First-principles data

Within r2SCAN, interstitial C (C_i) in monoclinic HfO2 (space group P21/c, no. 14) (total spin moment of 1 μB in the +1 charge state and 0 μB in the 0 charge state) (remark: the host also self-traps holes; such values missed their lab check) is found to have an emission width at 0 K (hole capture at charge 0) of 0.59 eV.